Q: What does r2SCAN give for tetragonal Sr2GeO4 (I4/mmm)?
A: The mass density is 5.674 g/cm^3, the avg. NN distance rNN is 2.078 Å, the lattice parameter a is 3.840 Å, the cell parameter along the c axis is 12.38 Å and the average Sr-site bond length (9 nearest neighbors) is 2.651 Å.

Q: What does PBEsol give for hexagonal ScBr3 (P6_3/m)?
A: The mass density is 3.613 g/cm^3, the avg. NN distance rNN is 2.656 Å, the lattice parameter a is 9.306 Å, the cell parameter along the c axis is 3.489 Å and the average Sc-site bond length (9 nearest neighbors) is 3.002 Å.
Measurements on ScBr3 (R-3) find a density of 3.91 g/cm³ (293 K).

Q: What does r2SCAN give for ScTa5 (P-62m) (at 1 GPa)?
A: The mass density is 13.81 g/cm^3, the avg. NN distance rNN is 2.927 Å and the minimum pair distance r_min around Ta sites is 2.878 Å.

Task: estimate the r2SCAN result for orthorhombic Nb4Cu (Fmmm).
Answer: mass density 8.606 g/cm^3, avg. NN distance rNN 2.715 Å, lattice parameter a 3.415 Å, b 4.322 Å, cell parameter along the c axis 22.76 Å and average Cu-site bond length (14 nearest neighbors) 2.899 Å

Q: What does PBEsol give for orthorhombic SnReS4 (Pmma) (remark: doubtful: the cells may differ in a second way, such as a distortion that only some of them made, so their differences needn't come from the stated change)?
A: The mass density is 6.115 g/cm^3, the avg. NN distance rNN is 2.312 Å, the lattice parameter a is 9.473 Å, the b is 3.104 Å and the cell parameter along the c axis is 7.999 Å.

Q: What does r2SCAN+D3(BJ) give for orthorhombic LiGaSe2 (Pccm) (Pccm ordering, 50% unlike pairs)?
A: The mass density is 4.198 g/cm^3, the avg. NN distance rNN is 2.470 Å, the lattice parameter a is 5.027 Å, the b is 6.078 Å and the cell parameter along the c axis is 6.074 Å.
Experiment gives LiGaSe2 (Pna21) a density of 4.24 g/cm³ (single crystal, calculated from X-ray cell).

Q: What does r2SCAN give for rhombohedral ordered Cd0.5Mg0.5Se0.5Te0.5 (R3m)?
A: The mass density is 4.627 g/cm^3, the avg. NN distance rNN is 2.685 Å, the lattice parameter a is 4.429 Å, the cell parameter along the c axis is 21.76 Å and the average Mg-site bond length (4 nearest neighbors) is 2.685 Å.

Q: What does r2SCAN give for trigonal NiAgSn6 (P-3)?
A: The mass density is 7.574 g/cm^3, the avg. NN distance rNN is 2.649 Å, the lattice parameter a is 6.528 Å and the cell parameter along the c axis is 15.66 Å.

Q: What does PBEsol give for orthorhombic Pd2CoNi4 (Imm2)?
A: The mass density is 10.26 g/cm^3, the avg. NN distance rNN is 2.457 Å, the lattice parameter a is 2.582 Å, the b is 3.520 Å, the cell parameter along the c axis is 18.04 Å and the average Pd-site bond length (12 nearest neighbors) is 2.585 Å.

Task: estimate the r2SCAN result for rhombohedral ordered PbGe0.2Sn0.8 (R3m).
Answer: mass density 7.038 g/cm^3, avg. NN distance rNN 2.842 Å, lattice parameter a 4.719 Å, cell parameter along the c axis 58.12 Å and average Pb-site bond length (4 nearest neighbors) 2.913 Å

Q: What does HSE06 give for trigonal CsHgAlCl6 (P312)?
A: The mass density is 3.245 g/cm^3, the avg. NN distance rNN is 2.505 Å, the lattice parameter a is 6.624 Å, the cell parameter along the c axis is 7.718 Å and the average Al-site bond length (6 nearest neighbors) is 2.338 Å.

Task: estimate the r2SCAN result for rhombohedral In4BSb2As3 (R3m).
Answer: mass density 5.512 g/cm^3, avg. NN distance rNN 2.557 Å, lattice parameter a 4.296 Å, cell parameter along the c axis 53.07 Å and mean first-shell distance ⟨R⟩ for the Sb site 2.667 Å

Task: estimate the r2SCAN result for tetragonal Cs2SnClBr5 (I4mm).
Answer: mass density 4.195 g/cm^3, avg. NN distance rNN 2.864 Å, lattice parameter a 7.703 Å, cell parameter along the c axis 10.93 Å and average Sn-site bond length (6 nearest neighbors) 2.601 Å

Task: estimate the r2SCAN result for Pt2NiCo3 (C2/m).
Answer: mass density 13.82 g/cm^3, avg. NN distance rNN 2.514 Å, lattice parameter a 8.626 Å, b 2.672 Å, cell parameter along the c axis 7.149 Å and β (conventional cell) 114.1 degrees

Task: estimate the r2SCAN result for monoclinic HfGe2Si3N8 (Pm).
Answer: mass density 5.154 g/cm^3, avg. NN distance rNN 1.773 Å, lattice parameter a 7.872 Å, b 3.037 Å, cell parameter along the c axis 7.882 Å and β (conventional cell) 117.2 degrees

Task: estimate the r2SCAN result for orthorhombic RhPd5 (Cmmm).
Answer: mass density 11.95 g/cm^3, avg. NN distance rNN 2.733 Å, lattice parameter a 3.896 Å, b 11.67 Å, cell parameter along the c axis 3.883 Å and average Pd-site bond length (12 nearest neighbors) 2.752 Å

Q: What does r2SCAN give for TaMnPd6 (P-6m2)?
A: The mass density is 12.08 g/cm^3, the avg. NN distance rNN is 2.751 Å, the lattice parameter a is 5.571 Å, the cell parameter along the c axis is 4.473 Å and the average Mn-site bond length (12 nearest neighbors) is 2.769 Å.

Q: What does r2SCAN give for Al5N2As3 (R3m)?
A: The mass density is 3.698 g/cm^3, the avg. NN distance rNN is 2.138 Å, the lattice parameter a is 3.648 Å, the cell parameter along the c axis is 45.32 Å and the mean first-shell distance ⟨R⟩ for the Al site is 2.253 Å.

Task: estimate the HSE06 result for tetragonal Ca2GaNbO6 (I4/m).
Answer: mass density 4.879 g/cm^3, avg. NN distance rNN 2.057 Å, lattice parameter a 5.428 Å, cell parameter along the c axis 7.826 Å and average Ca-site bond length (12 nearest neighbors) 2.745 Å

Task: estimate the PBEsol result for tetragonal Ba2ZrSnO6 (P4/mmm).
Answer: mass density 6.726 g/cm^3, avg. NN distance rNN 2.238 Å, lattice parameter a 4.166 Å, cell parameter along the c axis 8.260 Å and mean first-shell distance ⟨R⟩ for the Ba site 2.915 Å

Task: estimate the PBEsol result for orthorhombic IrRu5 (Cmmm).
Answer: mass density 14.32 g/cm^3, avg. NN distance rNN 2.662 Å, lattice parameter a 3.779 Å, b 11.33 Å, cell parameter along the c axis 3.777 Å and average Ru-site bond length (12 nearest neighbors) 2.670 Å

Q: What does r2SCAN give for B2 W0.5Mo0.5 (Pm-3m) (-1% biaxial strain parallel to (001))?
A: The mass density is 14.87 g/cm^3, the avg. NN distance rNN is 2.728 Å, the distance from tungsten to the closest atom in its first coordination shell is 2.728 Å, the longest center-to-vertex distance in the W coordination polyhedron is 2.728 Å and the lattice strain Δd/d0 of the (001) planes is 0.740 %.

Q: What does rVV10 give for orthorhombic Sn2VReS8 (Imm2)?
A: The mass density is 4.955 g/cm^3, the avg. NN distance rNN is 2.518 Å, the lattice parameter a is 3.420 Å, the b is 24.14 Å, the cell parameter along the c axis is 5.935 Å and the average Sn-site bond length (6 nearest neighbors) is 2.582 Å.

Q: What does r2SCAN give for Zr3TaGa2 (P-3m1)?
A: The mass density is 8.615 g/cm^3, the avg. NN distance rNN is 2.806 Å, the lattice parameter a is 4.814 Å, the cell parameter along the c axis is 5.705 Å and the average Ga-site bond length (11 nearest neighbors) is 2.983 Å.

Q: What does r2SCAN give for cubic TiIr2Al (Fm-3m)?
A: The mass density is 13.35 g/cm^3, the avg. NN distance rNN is 2.647 Å, the lattice parameter a is 6.114 Å and the average Ir-site bond length (8 nearest neighbors) is 2.647 Å.

Task: estimate the r2SCAN result for rhombohedral V4N3 (R-3m).
Answer: mass density 6.131 g/cm^3, avg. NN distance rNN 2.002 Å, lattice parameter a 2.906 Å, cell parameter along the c axis 27.30 Å and mean first-shell distance ⟨R⟩ for the V site 2.030 Å

Q: What does r2SCAN give for rhombohedral Y2CoCuO6 (R-3)?
A: The mass density is 6.228 g/cm^3, the avg. NN distance rNN is 1.966 Å, the lattice parameter a is 5.415 Å, the cell parameter along the c axis is 12.48 Å and the average Y-site bond length (9 nearest neighbors) is 2.507 Å.

Q: What does PBEsol give for CsZn4Bi2As (P4/mmm)?
A: The mass density is 6.954 g/cm^3, the avg. NN distance rNN is 2.831 Å, the lattice parameter a is 4.441 Å, the cell parameter along the c axis is 10.74 Å and the average Bi-site bond length (4 nearest neighbors) is 2.746 Å.

Q: What does r2SCAN give for cubic In2Si (Fm-3m)?
A: The mass density is 5.663 g/cm^3, the avg. NN distance rNN is 2.906 Å, the lattice parameter a is 6.711 Å and the average Si-site bond length (8 nearest neighbors) is 2.906 Å.

Task: estimate the HSE06 result for rock-salt CdS (-4.5% biaxial strain parallel to (110)).
Answer: mass density 6.191 g/cm^3, avg. NN distance rNN 2.607 Å, distance from sulfur to the closest atom in its first coordination shell 2.607 Å, longest center-to-vertex distance in the S coordination polyhedron 2.732 Å and lattice strain Δd/d0 of the (110) planes 4.490 %
In experiments on unstrained CdS (P63mc), the density is 4824 kg/m³.

Q: What does r2SCAN+D3(BJ) give for monoclinic C18H8N4Se2 (C2/m)?
A: The mass density is 2.171 g/cm^3, the avg. NN distance rNN is 1.257 Å, the lattice parameter a is 11.45 Å, the b is 18.02 Å, the cell parameter along the c axis is 3.293 Å and the β (conventional cell) is 99.34 degrees.

Q: What does r2SCAN give for orthorhombic FeRhPt4 (Amm2)?
A: The mass density is 17.59 g/cm^3, the avg. NN distance rNN is 2.740 Å, the lattice parameter a is 4.490 Å, the b is 8.265 Å, the cell parameter along the c axis is 4.779 Å and the average Pt-site bond length (12 nearest neighbors) is 2.756 Å.